{"formula": "RbMgPO4", "sg": "Pnma, #62", "xc": "r²SCAN", "net moment [μB per atom]": 0.00}